Simulation summary

clean Si(111)-(2×2) adatom–rest-atom surface, C atom (in C5H7O2; bonded to H and 2 C) of reacted acetylacetone (enol) (split into C5H7O2 (on Si) and H (on Si)), surface concentration Γ = 0.65 nm⁻²
functional: r2SCAN+rVV10
remark: the real surface's full reconstruction is left out; other products may be lower
r(C-H): 1.08 Å
shortest C–C bond length: 1.39 Å
longest C-C bond distance: 1.40 Å
z coordinate relative to the highest non-hydrogen atom of the slab without adsorbate: 2.8 Å

ZnO (wurtzite), Ge content 2.08% of cation sites, compensating cation vacancies 2.08% of cation sites, unstressed, one Zn46GeO48 SQS, uniform polarity inversion across the flat-layer hexagonal state
functional: PBEsol
remark: not checked against measurements
polarisation switching barrier: 105.2 meV per formula unit
energy difference between the reversed and initial states at fixed dopant positions: 0.0 meV per formula unit
spontaneous polarization P_s (half the switched charge along c): 85.2 μC/cm²

RuF5* dissociation to RuF4* + F* on the (100) face of Al-terminated RuAl carrying 5.6 CH3 per nm², 1.07 nm² of surface per periodic cell
functional: harmonic transition-state theory on rev-vdW-DF2
remark: this method missed its lab check on clean surfaces' barriers; the layer rearranges into a higher form than its reference, and a lower one may exist; any barrier to entering the layer is left out
log10(reaction probability per collision from the gas) at 300 °C, site blocking by the layer ignored: 0.0

AlClI2 on θ-CuAl2(101), Al/Cu termination
functional: rev-vdW-DF2
remark: some starts fell apart, so it may be short-lived
shortest Al-Cu distance (adsorbate Al, surface Cu): 2.34 Å
shortest Al_ads–Al_surf distance: 3.16 Å
shortest I-Al distance (adsorbate I, surface Al): 2.69 Å
Al–Cl bond length in the adsorbate: 2.13 Å
max. Al-I bond length (adsorbate): 2.87 Å

TaN(100) (cubic, clean, distorted), C atom (bonded to H, 2 C and Mg; one of 4 alike) of intact adsorbed MgCp2, surface concentration Γ = 0.65 nm⁻²
functional: r2SCAN ΔSCF on r2SCAN+rVV10 geometries
remark: not checked against measurements; the thin slab distorts; the surface is metastable, as it has a lower form; partly dissociated, with a bond stretched by over 18%; the slab is probably too thin, so it may be 0.4 eV off
core-level C 1s binding-energy shift (relative to C bonded to H, 2 C and Mg in gaseous MgCp2, after adding the adsorbate-free surface's work function): -1.46 eV
initial-state part of the C 1s shift (relative to C bonded to H, 2 C and Mg in gaseous MgCp2, after adding the adsorbate-free surface's work function): 0.64 eV
final-state (screening) part of the C 1s shift (relative to C bonded to H, 2 C and Mg in gaseous MgCp2, after adding the adsorbate-free surface's work function): -2.10 eV

α-cristobalite SiO2(101) with a single-silanol density of 4.9 nm⁻², reaction Mg-O-H* + TiCl4 → Mg-O-TiCl3* + HCl (next cycle's ligand exchange; following O-H* + MgCp2 → O-Mg(C5H5)* + CpH and then O-Mg(C5H5)* + H2O → O-Mg(OH)* + CpH; the grafted Mg is bonded to two O and one OH of the surface), calculated in a cell of 1.63 square nanometers
functional: transition-state theory on rev-vdW-DF2//r2SCAN+rVV10
remark: r2SCAN+rVV10 missed its lab check on barriers; other bonds change too; the products lie above the transition state; the reference surface relaxed to a lower form; the starting fragment isn't quite the equation's
base-10 log of the elementary-step rate constant, in s⁻¹, from the adsorbed initial state at 100 °C: 4.9
base-10 log of the elementary-step rate constant, in s⁻¹, from the adsorbed initial state at 200 °C: 6.6
base-10 log of the elementary-step rate constant, in s⁻¹, from the adsorbed initial state at 300 °C: 7.6
base-10 log of the elementary-step rate constant, in s⁻¹, from the adsorbed initial state at 400 °C: 8.4

V_Ga near the Al2SiO5/GaN(0001) interface, GaN (000-1) N-face against Al2SiO5, interface 2, 4.1 Å into GaN, site bonded to 4 N
functional: HSE06
remark: one site in one model; this method missed its lab check
isotropic 14N hyperfine splitting constant of the atom bearing the most spin density, in the +4 charge state: 33.8 MHz

Pt adatom at a close-packed Ir(100) step
functional: RPBE
E(step foot) − E(terrace): -0.161 eV

wurtzite GaN (P6_3mc), complex of F on the N site and S on the N site (FN–SN), charge +1, atom: F with 3 Ga at 1.92 to 2.41 Å, part of the defect
functional: HSE06 ΔSCF on r2SCAN geometries
remark: such values missed their lab check, which had only other elements
F 1s core-level binding energy shift relative to substitutional F on the N site in charge state +2: -1.45 eV

I substituting for one Si atom at a depth of 0.5 Å in Si/Ti-terminated C54-TiSi2(131), unit cell with a < b < c, I leaves the site during geometry optimization
functional: r2SCAN+rVV10 on rescaled rev-vdW-DF2 geometries
remark: the same calculation in rev-vdW-DF2 missed its lab check on pure metals; metastable, as the impurity lies lower away from the site
energy to replace one silicon atom with iodine, referred to gaseous HI less half a molecule of H2 and to solid silicon: -0.15 eV
segregation energy E_seg with respect to the same type of site at a depth of 4.6 Å (negative if this site is favoured): -2.51 eV

baddeleyite-type HfO2, complex of Sr on the Hf site and W on the Hf site (SrHf–WHf), charge -1, spin 1/2, about C1 symmetry, nucleus: Hf with 7 O at 2.06 to 2.26 Å, 3.45 Å from the atom with the most spin
functional: HSE06
remark: hardly checked against measurements for such a metal; the isotropic part lacks core polarization
isotropic component of the ¹⁷⁷Hf hyperfine tensor: 7.29 MHz
¹⁷⁷Hf dipolar HFC A_dip (A∥ = A_iso + 2A_dip): -0.19 MHz

cubic BAs (F-43m), one-dimensional strain normal to (100), laterally clamped
functional: RPBE
true stress at 18% tensile strain: 35.6 GPa
true stress at 21% tensile strain: 39.3 GPa
true stress at 24% tensile strain: 42.0 GPa
true stress at 27% tensile strain: 43.8 GPa
true stress at 30% tensile strain: 44.6 GPa
true stress at 33% tensile strain: 44.8 GPa

isolated Al(ads) on biaxially strained Cu(110) (ε = −1.5%, compressive)
functional: PBEsol
remark: not checked against measurements
adatom migration barrier for hopping in the most favourable direction: 0.249 eV
hopping diffusion barrier E_hop along the next-easiest direction after the easiest: 1.173 eV
activation barrier for atomic exchange between the adatom and the surface layer: 0.215 eV

O diffusing outward at the Ru(10-10) surface, adsorbed oxygen at 14.4 atoms per nm² (10 per cell), only the most loosely bound atom below the surface, moving from its most favorable site between 2.15 and 4.3 Å deep to the most favorable one at most 2.15 Å deep
functional: BEEF-vdW + harmonic transition-state theory on rescaled rev-vdW-DF2 geometries and vibrations
remark: not checked against measurements
log10 k (k in s⁻¹) at 200 °C: 0.3
log10 k (k in s⁻¹) at 300 °C: 2.5
log10 k (k in s⁻¹) at 400 °C: 4.1

β-Ga2O3 (C2/m), complex of Ti on the Ga site and Zn on the Ga site (TiGa–ZnGa), charge +1, spin 1/2, on the Ga site with 4 O at a mean 1.84 Å and the Ga site with 6 O at a mean 2.00 Å, about C1 symmetry, nucleus: Ti with 6 O at 1.81 to 2.14 Å, part of the defect, 4.65 Å from the atom with the most spin
functional: HSE06
remark: transition-metal guests' couplings missed their lab check
principal value of A(⁴⁷Ti) with the smallest magnitude: 0.00 MHz
⁴⁷Ti principal hyperfine coupling constant (intermediate in magnitude): -0.03 MHz
principal value of A(⁴⁷Ti) with the largest magnitude: -0.14 MHz
core-polarization (CP) term of the ⁴⁷Ti contact hyperfine interaction: -0.03 MHz

Si dangling bond (backed by two C and one O) with added H near the interface of SiO2 on 3C-SiC(001), 0.8 Å into the 3C-SiC from interface 1
functional: r2SCAN
remark: one site in one model; shallow levels aren't counted; a lower structure may be missing
stable charge across the gap of 3C-SiC: 0.00 e

the aqueous cleavage of the Ta-O bond of TaO(OH)2-OTaO(OH)2 (a cluster model of Ta2O5) by HF, 4 further explicit waters, etchant at 1 mol/L, a path on which the metal first binds the new group
functional: B3LYP-D4/C-PCM
remark: this method missed its lab check; the vibrations don't confirm a saddle; the metal has fewer neighbors than in many solids, so may react far more easily than its film; the metal may hold too few waters; ωB97M-V's barriers on metals are below measured ones; forms with a further bridge, which can be much lower, were left out
Gibbs free energy at 25 °C of the upper point relative to the lower point (points taken from the ωB97M-V barrier): 60.4 kJ/mol

Si(001)/SiO2/Hf0.5Zr0.5O2 stack, O atom (bonded to 1 Si at 1.59 Å and 1 Zr at 1.98 Å with an angle of 170°; 2.4 Å from the defect's centre; 0.1 Å into the amorphous SiO2 from the SiO2/Hf0.5Zr0.5O2 interface nearest the channel's lower face) at interstitial H (charge -1; 1.6 Å into the amorphous Hf0.5Zr0.5O2 from the SiO2/Hf0.5Zr0.5O2 interface nearest the channel's lower face) in a stack
functional: r2SCAN ΔSCF on HSE06 geometries
remark: atoms' shifts narrowly missed their lab check; one small model of the interface; includes a wider rearrangement of the stack
O 1s chemical shift relative to the same atom in the absence of the defect: -0.31 eV

bare Co(0001) surface, surface Co atom (bonded to 9 Co, and to C of the adsorbate; 0.1 Å above the adsorbate-free surface's top heavy atom; one of 3 alike) beside the adsorbed product of the step InMe3 → InMe2* + Me*, surface concentration Γ = 1.19 nm⁻²
functional: PBEsol ΔSCF on r2SCAN+rVV10 geometries
remark: its lab check passed, but had no case like this; its calibration, in a metal, may not carry over; the product may have lower forms; about the mean of a spin-split line
Co 2p3/2 binding energy (referenced to the Fermi level, calibrated to one measured line): 778.21 eV

GaAl3P4 (P-43m), Cl on P's site, an ordered alloy
functional: HSE06
shortest Cl–Al separation, defect charge +2: 2.55 Å
off-center distance of the Cl dopant, charge state +2: 0.15 Å
shortest Cl–Al separation, defect charge +1: 2.46 Å
off-center distance of the Cl dopant, charge state +1: 0.20 Å
shortest Cl–Al separation, defect charge 0: 2.31 Å
off-center distance of the Cl dopant, charge state 0: 0.95 Å

hexagonal MoP (P-6m2), Si dissolved, element-rich limits at μ_i = μ_i(pure element) or where a vacancy formation energy reaches zero, other compounds neglected
functional: r2SCAN
remark: this method missed its lab check
activation energy for P-vacancy-mediated diffusion at equilibrium under Mo-rich conditions, referenced to the most stable site: 3.77 eV
P-rich equilibrium activation enthalpy of diffusion via V_P, with its most stable site as the zero of energy: 5.19 eV

rock-salt MgO, complex of Na on the Mg site and a Mg vacancy defect (NaMg–VMg), charge +1, spin 2, about C2v symmetry, nucleus: O with 6 Mg at 2.07 to 2.14 Å, 5.01 Å from the atom with the most spin, mean of 4 alike
functional: HSE06
integrated p spin density inside the atomic PAW sphere: 0.028 electrons

Zn-substituted Ge (Fd-3m, dopant site fraction 3.12%, dopant density 1.4×10²¹ cm⁻³), periodically repeated neutral dopants, lattice constants fixed at the undoped r2SCAN values, no SOC, L-point conduction band edge
functional: TASK on r2SCAN geometries
remark: not checked against measurements
number of valence-band holes per acceptor: 2

non-crystalline In–Ga–Zn oxide with [In]:[Ga]:[Zn] = 1:3:2, Ga atom (bonded to 5 O at 1.85 to 2.16 Å), defect-free, melt-quenched sample 8
functional: r2SCAN
remark: such values missed their lab check; a learned potential made the glass
⁷¹Ga quadrupole coupling constant (C_Q): 16.5 MHz
EFG asymmetry parameter η: 0.66